[optB86b-vdW] Mn5Si3-type Zr5Si3 [P63/mcm], gold substituting for zirconium (8-fold site), 1 in 20 (remark: doubtful: it includes the strain energy of another functional's geometry): substitutional energy = 1.70 eV